| Compound | Symmetry | Case | Method | Remark | Density of states within about 0.2 eV of the Fermi level [states/eV per atom] | Spin polarisation near the Fermi level [%] | Largest spin moment on one atom [μB] |
|---|---|---|---|---|---|---|---|
| SnCuNiRh | F-43m | on the lattice of RhNiCuGa | HSE06 | doubtful: the cells may be in different spin or electronic states, so their differences needn't come from the stated change | 0.264 | 29.69 | 0.306 |